Computed values

According to DFT (r2SCAN), K3Ag3P2 [R-3m, no. 166] (on the lattice of K3Ag3As2) has a theoretical smallest valence-to-conduction band gap at the same k-point of 1.492 eV. At the DFT-PBEsol level, Cd2SbAsS4Br2 [Cm, no. 8] shows a theoretical energy band gap of 1.28 eV.